CrAlB (Cmcm)
functional: r2SCAN
density: 4.91 g/cc
energy above the convex hull of competing phases: 1 meV per atom
cohesive energy Ec: 4.75 eV per atom
density of states at the Fermi level: 0.27 per eV per atom

orthorhombic SSe2Y (Cmcm)
functional: r2SCAN+rVV10
density: 5.29 g/cc
energy above the convex hull of competing phases: -7 meV per atom
cohesive energy Ec: 4.69 eV per atom
density of states at the Fermi level: 0.15 per eV per atom

monoclinic O2Si (Cc)
functional: r2SCAN
density: 2.22 g/cc
energy above the convex hull of competing phases: 8 meV per atom
cohesive energy Ec: 6.46 eV per atom
measured: density = 2.27 g/cm³ (tridymite (monoclinic)); O2Si (quartz, P3121): cohesive energy = 446 kcal/mol (298 K)

trigonal Sb2Te (P-3m1)
functional: r2SCAN+rVV10
density: 6.82 g/cc
energy above the convex hull of competing phases: 89 meV per atom
cohesive energy Ec: 2.68 eV per atom
density of states at the Fermi level: 0.50 per eV per atom

monoclinic GeNa2Pt2 (C2/c)
functional: vdW-DF3-opt2
density: 8.22 g/cc
energy above the convex hull of competing phases: 2 meV per atom
density of states at the Fermi level: 0.25 per eV per atom

tetragonal SbScZn (P4/nmm)
functional: r2SCAN+rVV10
density: 6.02 g/cc
cohesive energy Ec: 3.39 eV per atom
density of states at the Fermi level: 0.369 per eV per atom

tetragonal BeNaP (P4/nmm)
functional: r2SCAN
density: 2.22 g/cc
energy above the convex hull of competing phases: 25 meV per atom
cohesive energy Ec: 3.32 eV per atom

La2(SeO3)3 (P-1)
functional: r2SCAN
density: 5.06 g/cc
energy above the convex hull of competing phases: 7 meV per atom
cohesive energy Ec: 4.97 eV per atom

Hg3S2O7 (C2)
functional: rev-vdW-DF2
density: 6.23 g/cc
energy above the convex hull of competing phases: 41 meV per atom

tetragonal CdInO4Zn2 (I-42m)
functional: r2SCAN
density: 6.23 g/cc
energy above the convex hull of competing phases: 154 meV per atom
cohesive energy Ec: 3.61 eV per atom
density of states at the Fermi level: 0.12 per eV per atom

triclinic C3Hf2N11Si8SmYb (P1)
functional: r2SCAN
density: 6.18 g/cc
energy above the convex hull of competing phases: 25 meV per atom

cubic Ti2VW (F-43m)
functional: r2SCAN
density: 8.72 g/cc
energy above the convex hull of competing phases: 75 meV per atom
cohesive energy Ec: 5.47 eV per atom
density of states at the Fermi level: 1.20 per eV per atom

trigonal CuLa3Ni2O9 (P-3c1)
functional: r2SCAN
density: 7.28 g/cc
energy above the convex hull of competing phases: -4 meV per atom
cohesive energy Ec: 5.79 eV per atom
density of states at the Fermi level: 0.10 per eV per atom

nasonite (Ca4Cl2O21Pb6Si6)
functional: r2SCAN+rVV10
density: 5.68 g/cc
energy above the convex hull of competing phases: -13 meV per atom
cohesive energy Ec: 5.71 eV per atom
measured: density = 5.55 g/cm³ (nasonite, measured specific gravity, natural mineral)

rhombohedral Bi2InTe4 (R-3m)
functional: optB86b-vdW
density: 7.45 g/cc
density of states at the Fermi level: 0.568 per eV per atom

LiMgPdSn-type AlCoMnV
functional: r2SCAN
density: 6.92 g/cc
energy above the convex hull of competing phases: 91 meV per atom
cohesive energy Ec: 4.36 eV per atom

rhombohedral Ge3Si4Sr (R-3m)
functional: r2SCAN
density: 3.89 g/cc
energy above the convex hull of competing phases: 31 meV per atom
cohesive energy Ec: 4.20 eV per atom
density of states at the Fermi level: 0.03 per eV per atom

K2MgSb (P4/nmm)
functional: r2SCAN
density: 2.19 g/cc
energy above the convex hull of competing phases: 18 meV per atom
cohesive energy Ec: 2.04 eV per atom
density of states at the Fermi level: 0.17 per eV per atom

hexagonal N6Nb5 (P63/mcm)
functional: PBEsol
density: 7.60 g/cc
density of states at the Fermi level: 0.41 per eV per atom

cubic AlHf4S8 (F-43m)
functional: r2SCAN+rVV10
density: 6.18 g/cc
energy above the convex hull of competing phases: 39 meV per atom
cohesive energy Ec: 5.89 eV per atom
density of states at the Fermi level: 0.28 per eV per atom

tetragonal TeZr (P4/nmm)
functional: r2SCAN+D4
density: 7.08 g/cc
energy above the convex hull of competing phases: 47 meV per atom
density of states at the Fermi level: 0.38 per eV per atom

orthorhombic Au2BaSnTe4 (I222)
functional: r2SCAN
density: 6.76 g/cc
energy above the convex hull of competing phases: 17 meV per atom
cohesive energy Ec: 3.29 eV per atom

orthorhombic BiRbSn (C2221)
functional: r2SCAN
density: 5.74 g/cc
energy above the convex hull of competing phases: 7 meV per atom
cohesive energy Ec: 2.44 eV per atom

monoclinic ErNbO6Sr2 (C2/m), no spin
functional: r2SCAN+rVV10
density: 6.37 g/cc

Mg3Al8Si3P14 (Pm)
functional: PBEsol
density: 2.32 g/cc
energy above the convex hull of competing phases: 11 meV per atom

monoclinic SbTe6Y3 (C2/m)
functional: r2SCAN+rVV10
density: 5.51 g/cc
energy above the convex hull of competing phases: 72 meV per atom
cohesive energy Ec: 4.29 eV per atom

orthorhombic Br2ClMgNa (Pnma)
functional: r2SCAN
density: 3.29 g/cc
energy above the convex hull of competing phases: 44 meV per atom
cohesive energy Ec: 3.19 eV per atom

orthorhombic ordered AlTiTa0.5Nb0.5O6 (Pma2)
functional: r2SCAN
density: 5.49 g/cc
energy above the convex hull of competing phases: 28 meV per atom
cohesive energy Ec: 6.78 eV per atom

hexagonal Hf2Te3 (P63/mmc)
functional: rev-vdW-DF2
density: 9.15 g/cc
energy above the convex hull of competing phases: 88 meV per atom
density of states at the Fermi level: 1.00 per eV per atom

cubic F6SnZn (Fm-3m)
functional: r2SCAN
density: 3.93 g/cc
energy above the convex hull of competing phases: 23 meV per atom
cohesive energy Ec: 3.88 eV per atom

cubic Al3FO12Si3Tl4 (P-43n)
functional: r2SCAN
density: 5.00 g/cc
energy above the convex hull of competing phases: 18 meV per atom
cohesive energy Ec: 5.58 eV per atom

rhombohedral F3O9TaW3 (R3m), no spin
functional: r2SCAN
density: 6.70 g/cc
cohesive energy Ec: 6.38 eV per atom
density of states at the Fermi level: 0.181 per eV per atom